Computed values

Q: What does r2SCAN give for a neutral Ag-on-Ca antisite (Ag<sub>Ca</sub>) in CaMg<sub>2</sub>LaAg<sub>4</sub> [R-3m] (32-atom simulation cell)?
A: The electronic density of states near the Fermi level (within about 0.4 eV) is 0.513 states/eV per atom.

Task: estimate the PBEsol result for a neutral missing Ga atom (v<sub>Ga</sub>) (next to 8 Ga and 4 Hf) in ScHfGa<sub>6</sub> [P4/mmm] (32-atom simulation cell).
Answer: electronic density of states near the Fermi level (within about 0.4 eV) 0.333 states/eV per atom

Task: estimate the rVV10 result for a neutral Zr vacancy in HfZrSe3Te [P-3m1] (36-atom cell).
Answer: electronic density of states near the Fermi level (within about 0.4 eV) 0.186 states/eV per atom

Q: What does r2SCAN give for a P substitutional on Si (P<sub>Si</sub>) (site 1 of 10) in ordered Ge<sub>0.5</sub>Si<sub>6.5</sub>C [Cm] (on 1 of 26 sublattice sites)?
A: The electronic density of states near the Fermi level (within about 0.4 eV) is 0.114 states/eV per atom.

Task: estimate the r2SCAN result for a neutral C interstitial in SrAgSi [P63/mmc] (24-atom cell).
Answer: electronic density of states near the Fermi level (within about 0.4 eV) 0.577 states/eV per atom

Task: estimate the HSE06 result for an Ag substitutional on Mg (Ag<sub>Mg</sub>) in Ca<sub>2</sub>MgPt<sub>4</sub>Al<sub>3</sub> [P-4m2] (on 1 of 4 sublattice sites).
Answer: electronic density of states near the Fermi level (within about 0.4 eV) 0.315 states/eV per atom

Q: What does r2SCAN+SOC give for WInO4 [Cmmm]?
A: The electronic density of states near the Fermi level (within about 0.4 eV) is 0.238 states/eV per atom.

Q: What does r2SCAN give for LaAg<sub>3</sub>Al<sub>2</sub> [P6/mmm]?
A: The electronic density of states near the Fermi level (within about 0.4 eV) is 0.534 states/eV per atom.

Q: What does PBEsol give for a Mo substitutional on W (Mo<sub>W</sub>) (site 4 of 4) in NbW<sub>4</sub>AlN<sub>6</sub> [P3m1] (6.25% Mo-doped) (remark: doubtful: the cells may differ in a second way, such as a distortion that only some of them made, so their differences needn't come from the stated change)?
A: The electronic density of states near the Fermi level (within about 0.4 eV) is 0.573 states/eV per atom.

Q: What does r2SCAN give for a neutral Ag vacancy in FePd9Ag2 [P4/mmm] (24-atom cell)?
A: The electronic density of states near the Fermi level (within about 0.4 eV) is 0.848 states/eV per atom, the spin polarisation in the vicinity of the Fermi level is -24.78 %, the net spin magnetic moment per cell is 11.85 μ_B and the largest local magnetic moment (spin contribution) is 3.542 μ_B.

Task: estimate the r2SCAN+rVV10 result for a Zn substitutional on Cu (Zn<sub>Cu</sub>) in Cu<sub>2</sub>Al<sub>3</sub> [P-3m1] (on 1 of 12 sublattice sites).
Answer: electronic density of states near the Fermi level (within about 0.4 eV) 0.242 states/eV per atom

Q: What does LDA (VWN) give for Cd substituting for Al (12-fold site) in Mn3CoAl4 [P4/mmm] (1 in 16)?
A: The electronic density of states near the Fermi level (within about 0.4 eV) is 0.589 states/eV per atom, the spin polarisation in the vicinity of the Fermi level is -30.09 %, the net spin magnetic moment per cell is 28.68 μ_B and the largest local magnetic moment (spin contribution) is 2.481 μ_B.

Task: estimate the r2SCAN+rVV10 result for W<sub>2</sub>TiMoTe<sub>8</sub> [P3m1].
Answer: electronic density of states near the Fermi level (within about 0.4 eV) 0.230 states/eV per atom

Task: estimate the HSE12s result for a Li substitutional on Au (Li<sub>Au</sub>) in AuIn<sub>2</sub> [Fm-3m] (on 1 of 8 sublattice sites).
Answer: electronic density of states near the Fermi level (within about 0.4 eV) 0.284 states/eV per atom

Task: estimate the HSE12s result for Rh2PtIn [I4/mmm].
Answer: electronic density of states near the Fermi level (within about 0.4 eV) 0.808 states/eV per atom

Task: estimate the r2SCAN+rVV10+SOC result for W<sub>2</sub>C [Pbcn].
Answer: electronic density of states near the Fermi level (within about 0.4 eV) 0.465 states/eV per atom